Computed values

With HSE06 on r2SCAN+rVV10 geometries, we obtain for antipolar orthorhombic Pbca ZrO<sub>2</sub> with a tellurium cation fraction of 12.5% (fully relaxed, single Zr<sub>28</sub>Te<sub>4</sub>O<sub>64</sub> SQS) (remark: not checked against measurements) a shift of the highest occupied level from its position in the polar Pca2_1 phase, using anion alignment of 0.05 eV and an anion-aligned conduction band edge, with the polar Pca21 phase's conduction band edge as zero of -0.16 eV.

Calculations on monoclinic (P21/c) HfO<sub>2</sub> with Al on 6.25% and Si on 3.12% of cation sites and compensating vacancies on 1.56% of O sites (fully relaxed, single Hf<sub>29</sub>Al<sub>2</sub>SiO<sub>63</sub> SQS) with HSE06 on r2SCAN+rVV10 geometries (remark: not checked against measurements) yield a shift of the highest occupied level from its position in the polar Pca2_1 phase, using anion alignment of 0.11 eV and an anion-aligned conduction band edge, with the polar Pca21 phase's conduction band edge as zero of 0.31 eV.

Calculations on monoclinic (P21/c) HfO2 with Y on 6.25% of the cation sites, compensating vacancies on 1.56% of the O sites and uncompensated vacancies on 1.56% of the O sites (stress-free, one quasi-random Hf30Y2O62 cell) with HSE06 on r2SCAN+rVV10 geometries (remark: not checked against measurements) yield a shift of the highest occupied level from its position in the polar Pca2_1 phase, using anion alignment of -0.19 eV and an anion-aligned conduction band edge, with the polar Pca21 phase's conduction band edge as zero of -0.05 eV.

Calculations on HfO<sub>2</sub> with the monoclinic P21/c structure and 9.38% cationic substitution by Si (fully relaxed, single Hf<sub>29</sub>Si<sub>3</sub>O<sub>64</sub> SQS) with HSE06 on r2SCAN+rVV10 geometries (remark: not checked against measurements; the polar phase is strongly distorted; the monoclinic phase is strongly distorted) yield a shift of the highest occupied level from its position in the polar Pca2_1 phase, using anion alignment of 0.02 eV and an anion-aligned conduction band edge, with the polar Pca21 phase's conduction band edge as zero of -0.13 eV.

Calculations on monoclinic (P21/c) ZrO2 with Ge on 6.25% of the cation sites and uncompensated vacancies on 3.12% of the O sites (stress-free, one quasi-random Zr30Ge2O62 cell) with HSE06 on r2SCAN+rVV10 geometries (remark: not checked against measurements) yield a shift of the highest occupied level from its position in the polar Pca2_1 phase, using anion alignment of 0.24 eV and an anion-aligned conduction band edge, with the polar Pca21 phase's conduction band edge as zero of -0.14 eV.

Calculations on ZrO<sub>2</sub> + 6.25 at.% Ga + 6.25 at.% Nb (cation basis), orthorhombic Pbca, antipolar (fully relaxed, single Zr<sub>28</sub>Ga<sub>2</sub>Nb<sub>2</sub>O<sub>64</sub> SQS) with HSE06 on r2SCAN+rVV10 geometries (remark: not checked against measurements) yield a shift of the highest occupied level from its position in the polar Pca2_1 phase, using anion alignment of -0.08 eV and an anion-aligned conduction band edge, with the polar Pca21 phase's conduction band edge as zero of -0.12 eV.

Calculations on Hf<sub>0.5</sub>Zr<sub>0.5</sub>O<sub>2</sub>:Gd,F (Pbcn, Gd cation fraction 3.12%, F anion fraction 1.56%) (fully relaxed, single Zr<sub>16</sub>Hf<sub>15</sub>GdO<sub>63</sub>F SQS) with HSE06 on r2SCAN+rVV10 geometries (remark: not checked against measurements; 4f levels left out) yield a shift of the highest occupied level from its position in the polar Pca2_1 phase, using anion alignment of -0.31 eV and an anion-aligned conduction band edge, with the polar Pca21 phase's conduction band edge as zero of 0.20 eV.

With HSE06 on r2SCAN+rVV10 geometries, we obtain for antipolar orthorhombic Pbca ZrO<sub>2</sub> with a silicon cation fraction of 6.25% (fully relaxed, single Zr<sub>30</sub>Si<sub>2</sub>O<sub>64</sub> SQS) (remark: not checked against measurements) a shift of the highest occupied level from its position in the polar Pca2_1 phase, using anion alignment of 0.08 eV and an anion-aligned conduction band edge, with the polar Pca21 phase's conduction band edge as zero of -0.26 eV.

Calculations on the tetragonal (P42/nmc) phase of HfO<sub>2</sub> with cation-site Nb on 6.25% of cation sites and anion-site N on 3.12% of anion sites (fully relaxed, single Hf<sub>30</sub>Nb<sub>2</sub>O<sub>62</sub>N<sub>2</sub> SQS) with HSE06 on r2SCAN+rVV10 geometries (remark: not checked against measurements) yield a shift of the highest occupied level from its position in the polar Pca2_1 phase, using anion alignment of -0.10 eV and an anion-aligned conduction band edge, with the polar Pca21 phase's conduction band edge as zero of 0.20 eV.

With HSE06 on r2SCAN+rVV10 geometries, we obtain for monoclinic (P21/c) HfO<sub>2</sub> with Al on 3.12% and Sc on 3.12% of cation sites and compensating vacancies on 1.56% of O sites (fully relaxed, single Hf<sub>30</sub>AlScO<sub>63</sub> SQS) (remark: not checked against measurements) a shift of the highest occupied level from its position in the polar Pca2_1 phase, using anion alignment of 0.03 eV and an anion-aligned conduction band edge, with the polar Pca21 phase's conduction band edge as zero of 0.14 eV.

Calculations on centrosymmetric orthorhombic (Pbcn) HfO<sub>2</sub> with Sb dopants on 18.8% of the metal sites and dopant-compensating vacancies on 4.69% of the O sites (fully relaxed, single Hf<sub>26</sub>Sb<sub>6</sub>O<sub>61</sub> SQS) with HSE06 on r2SCAN+rVV10 geometries (remark: not checked against measurements) yield a shift of the highest occupied level from its position in the polar Pca2_1 phase, using anion alignment of -0.19 eV and an anion-aligned conduction band edge, with the polar Pca21 phase's conduction band edge as zero of -0.23 eV.

With HSE06 on r2SCAN+rVV10 geometries, we obtain for antipolar orthorhombic (Pbca) ZrO2 with Sc on 12.5% of the cation sites and Ta on 12.5% of the cation sites (stress-free, one quasi-random Zr24Sc4Ta4O64 cell) (remark: not checked against measurements) a shift of the highest occupied level from its position in the polar Pca2_1 phase, using anion alignment of -0.09 eV and an anion-aligned conduction band edge, with the polar Pca21 phase's conduction band edge as zero of -0.15 eV.

With HSE06 on r2SCAN+rVV10 geometries, we obtain for tetragonal (P42/nmc) Hf0.5Zr0.5O2 with Yb on 6.25% of the cation sites and compensating vacancies on 1.56% of the O sites (stress-free, one quasi-random Hf15Zr15Yb2O63 cell) (remark: not checked against measurements; 4f levels left out) a shift of the highest occupied level from its position in the polar Pca2_1 phase, using anion alignment of -0.10 eV and an anion-aligned conduction band edge, with the polar Pca21 phase's conduction band edge as zero of 0.77 eV.

Calculations on non-polar orthorhombic (Pbcn) HfO2 with Ce on 12.5% of the cation sites, with the dopants filling adjacent cation planes in turn, normal to the polar phase's a axis (supercell of Hf<sub>28</sub>Ce<sub>4</sub>O<sub>64</sub>, σ<sub>ij</sub> = 0 for all components) with HSE06 on r2SCAN+rVV10 geometries (remark: not checked against measurements) yield a shift of the highest occupied level from its position in the polar Pca2_1 phase, using anion alignment of -0.34 eV and an anion-aligned conduction band edge, with the polar Pca21 phase's conduction band edge as zero of -0.01 eV.

Calculations on monoclinic (P21/c) HfO2 with Gd on 12.5% of the cation sites, Ce on 6.25% of the cation sites and compensating vacancies on 3.12% of the O sites (stress-free, one quasi-random Hf26Gd4Ce2O62 cell) with HSE06 on r2SCAN+rVV10 geometries (remark: not checked against measurements; the polar phase is strongly distorted; 4f levels left out) yield a shift of the highest occupied level from its position in the polar Pca2_1 phase, using anion alignment of -0.07 eV and an anion-aligned conduction band edge, with the polar Pca21 phase's conduction band edge as zero of 0.13 eV.

With HSE06 on r2SCAN+rVV10 geometries, we obtain for t-phase ZrO<sub>2</sub> (P42/nmc) with 18.8% Sc (cation-site basis) and 4.69% compensating O vacancies (O-site basis) (fully relaxed, single Zr<sub>26</sub>Sc<sub>6</sub>O<sub>61</sub> SQS) (remark: not checked against measurements; a more distorted form of the stress-free polar phase is lower) a shift of the highest occupied level from its position in the polar Pca2_1 phase, using anion alignment of -0.08 eV and an anion-aligned conduction band edge, with the polar Pca21 phase's conduction band edge as zero of 0.44 eV.

With HSE06 on r2SCAN+rVV10 geometries, we obtain for Y/Ta co-doped tetragonal HfO<sub>2</sub> (P42/nmc) with 3.12% Y and 3.12% Ta on the cation sites (fully relaxed, single Hf<sub>30</sub>YTaO<sub>64</sub> SQS) (remark: not checked against measurements) a shift of the highest occupied level from its position in the polar Pca2_1 phase, using anion alignment of -0.15 eV and an anion-aligned conduction band edge, with the polar Pca21 phase's conduction band edge as zero of 0.13 eV.

With HSE06 on r2SCAN+rVV10 geometries, we obtain for orthorhombic antipolar Hf<sub>0.5</sub>Zr<sub>0.5</sub>O<sub>2</sub> (space group No. 61, Pbca) containing yttrium on 12.5% of its cation sites and charge-balancing oxygen vacancies on 3.12% of its O sites (fully relaxed, single Hf<sub>14</sub>Zr<sub>14</sub>Y<sub>4</sub>O<sub>62</sub> SQS) (remark: not checked against measurements) a shift of the highest occupied level from its position in the polar Pca2_1 phase, using anion alignment of -0.07 eV and an anion-aligned conduction band edge, with the polar Pca21 phase's conduction band edge as zero of -0.07 eV.

Calculations on ZrO<sub>2</sub> + 12.5 at.% Y + 6.25 at.% Mo (cation basis), orthorhombic Pbca, antipolar (fully relaxed, single Zr<sub>26</sub>Y<sub>4</sub>Mo<sub>2</sub>O<sub>64</sub> SQS) with HSE06 on r2SCAN+rVV10 geometries (remark: not checked against measurements) yield a shift of the highest occupied level from its position in the polar Pca2_1 phase, using anion alignment of -0.10 eV and an anion-aligned conduction band edge, with the polar Pca21 phase's conduction band edge as zero of -0.08 eV.

Calculations on non-polar orthorhombic (Pbcn) HfO2 with Nd on 6.25% of the cation sites and compensating vacancies on 1.56% of the O sites (stress-free, one quasi-random Hf30Nd2O63 cell) with HSE06 on r2SCAN+rVV10 geometries (remark: not checked against measurements; 4f levels left out) yield a shift of the highest occupied level from its position in the polar Pca2_1 phase, using anion alignment of -0.25 eV and an anion-aligned conduction band edge, with the polar Pca21 phase's conduction band edge as zero of -0.28 eV.

With HSE06 on r2SCAN+rVV10 geometries, we obtain for Ge-doped tetragonal ZrO<sub>2</sub> (P42/nmc) with 3.12% of the cation sites substituted (fully relaxed, single Zr<sub>31</sub>GeO<sub>64</sub> SQS) (remark: not checked against measurements) a shift of the highest occupied level from its position in the polar Pca2_1 phase, using anion alignment of -0.13 eV and an anion-aligned conduction band edge, with the polar Pca21 phase's conduction band edge as zero of 0.13 eV.

With HSE06 on r2SCAN+rVV10 geometries, we obtain for Hf<sub>0.5</sub>Zr<sub>0.5</sub>O<sub>2</sub> in the monoclinic P21/c structure, Ge content 3.12% of cation sites, uncompensated oxygen-vacancy content 1.56% of oxygen sites (fully relaxed, single Zr<sub>16</sub>Hf<sub>15</sub>GeO<sub>63</sub> SQS) (remark: not checked against measurements) a shift of the highest occupied level from its position in the polar Pca2_1 phase, using anion alignment of 0.06 eV and an anion-aligned conduction band edge, with the polar Pca21 phase's conduction band edge as zero of -0.13 eV.

With HSE06 on r2SCAN+rVV10 geometries, we obtain for (Lu, Nb) co-doped monoclinic Hf<sub>0.5</sub>Zr<sub>0.5</sub>O<sub>2</sub> (P21/c) with 12.5% Lu and 12.5% Nb on the cation sites (fully relaxed, single Hf<sub>12</sub>Zr<sub>12</sub>Lu<sub>4</sub>Nb<sub>4</sub>O<sub>64</sub> SQS) (remark: not checked against measurements) a shift of the highest occupied level from its position in the polar Pca2_1 phase, using anion alignment of 0.00 eV and an anion-aligned conduction band edge, with the polar Pca21 phase's conduction band edge as zero of -0.18 eV.

Calculations on antipolar orthorhombic (Pbca) Hf0.5Zr0.5O2 with La on 12.5% of the cation sites and F on 6.25% of the anion sites (stress-free, one quasi-random Hf14Zr14La4O60F4 cell) with HSE06 on r2SCAN+rVV10 geometries (remark: not checked against measurements) yield a shift of the highest occupied level from its position in the polar Pca2_1 phase, using anion alignment of -0.03 eV and an anion-aligned conduction band edge, with the polar Pca21 phase's conduction band edge as zero of -0.13 eV.